DFT results

At the HSE06 level, O interstitial near SiO$_{2}$ on polar-face 4H-SiC (4.9 Å into the 4H-SiC from interface 2, the C face, (000-1), of 4H-SiC against SiO2, bonded to 1 C + 2 Si at charge +2, bonded to 3 Si at charge -2) (remark: one site in one model; one charge is only metastable; this method missed its lab check) shows a transition level above valence band of amorphous SiO2 (0/-1) of 5.85 eV and a transition level below conduction band of amorphous SiO2 (0/-1) of 1.62 eV.